DFT results

formula, case, theory, remark, result
monoclinic HfO₂, "carbon-lutetium pair (C_O–Lu_Hf), charge +2, at a 3-fold site of O, C1 symmetry, local vibrational mode: the highest of 2, mainly a stretch of O-C", r²SCAN, -, fraction of the mode's kinetic energy localized on the defect's C atom 0.61; mode kinetic energy fraction on O at 1.37 Å from the defect's C 0.34; mode kinetic energy fraction on O at 1.43 Å from the defect's C 0.04
gaseous Mn(MeCp), name: (methylcyclopentadienyl)manganese, B2GP-PLYP-D3(BJ)//ωB97X-D3(BJ), this method's mean absolute error is over its lab check's limit, adiabatic ionization energy 6.64 eV
isolated K atom dissolved in a-SiO₂ (OH:Si = 1:6), "charge +1, Fermi level at mid-gap, mean over cells' lowest sites", r²SCAN+rVV10 on r²SCAN geometries, not checked against measurements; the glass is a bond-switching model, solution energy relative to bulk K -2.92 eV; solution energy referenced to the isolated K atom -3.84 eV
clean Si(001)-2×1 with rebonded SB steps, "reaction SiH3Cl(g) → SiH2Cl* + H* (dissociative adsorption) at the two atoms of the upper terrace's last dimer (bare Si and bare Si), 4.73 nm² cell", r²SCAN+rVV10, "the steps were kept buckled, though a level form with spins is lower in some methods", "Si–Si distance for the bond formed in the reaction, in the product 2.33 Å; length of the newly formed H-Si bond in the product 1.49 Å"